SnAg2GeBr6 [R3, No. 146], uniaxially strained by -4.5% along [0001] by HSE -> mean transverse strain 0.917 %
CaSrBa2S4 [P2/m, No. 10] by GGA-PBEsol -> hole mass (harmonic mean over directions) 0.548 m_e, shear modulus (Hill average) 30.04 GPa, Young's modulus (Hill average) 75.28 GPa, Poisson's ratio (Hill average) 0.253, longitudinal speed of sound in a polycrystal 4.805 km/s